Crystal & Space group & System & Method & Remark & Result \\
\hline
PCl2⁺ + SH⁻ channel in the electron-impact ion-pair dissociation of gas-phase PCl2(SH) & - & - & r2SCAN-D4//ωB97X-D3(BJ) & not checked against measurements & 0 K thermochemical limit for the reaction 9.02 eV \\
SiMe3(NHSiMe3) adsorbed on amorphous HfO2 with 6.7 OH per nm² & - & associative (non-dissociative) adsorption at 0.84 nm⁻² & r2SCAN+rVV10 & not checked against measurements; one small patch, and a learned potential made the glass & adsorption energy, negative when adsorption is favourable -1.11 eV \\
LaBi & Fm-3m & - & RPBE + Boltzmann transport with electron-phonon scattering & the same calculation in r2SCAN missed its lab check; without dispersion, so weakly bound layers or chains may lie too far apart & phonon-limited electrical resistivity at 295 K 75.2 uOhm cm; phonon-limited electron mean free path at 295 K, calculated as ρλ divided by the phonon-limited resistivity 20.9 nm \\
CFI2 + Br⁻ channel of DEA to gaseous CFBrI2 & - & - & CCSD(T)//ωB97X-D3(BJ) & not checked against measurements & 0 K thermochemical limit for the reaction -0.83 eV \\
decomposition of surface-bound HCOO to surface-bound CO2 and hydrogen adatom on Mo(321) & - & - & r2SCAN+rVV10//rev-vdW-DF2 & the same calculation in rev-vdW-DF2 missed its lab check & reaction barrier measured from the adsorbed reactant 0.75 eV \\
antiparallel bilayer of HfS2 on GaS midway between AbbA BaC and AbbA CbA stacking & - & stacking order: bottom → top, anions: uppercase, in-plane lattices: strained to match & r2SCAN+rVV10 & not checked against measurements & ΔE vs. AbbA BaC stacking 7.88 meV per unit cell; vertical distance between the nearest atomic planes of adjacent layers 3.222 Å; electrostatic potential step Δφ across the slab (vacuum above minus below) -36.3 mV \\
gas-phase reaction SiCl4 + H2O → SiCl3(OH) + HCl & - & - & PBE0-D3(BJ) & - & absolute value of the TS imaginary frequency 385 cm⁻¹; O-H distance of the breaking bond at the TS 1.094 Å; Si-Cl distance of the breaking bond at the TS 2.554 Å; forming Cl-H bond length in the transition state 1.675 Å; forming Si-O bond length in the transition state 1.758 Å \\
second reaction intermediate for cleavage of the Si–N bond in Si(NH2)3-NHSiH3 (silicon nitride cluster model) by HF2⁻ in aqueous solution & - & 3 further explicit waters, etchant at 1 mol/L, associative path; at this point: adduct & ωB97M-V/SMD//B3LYP-D4 & - & Wiberg bond index of the Si–N bond to the leaving group 0.54; IAO partial charge of the central Si 1.77 e; leaving-nitrogen IAO charge -1.02 e; bond order (Wiberg) of the new Si–F linkage 0.47 \\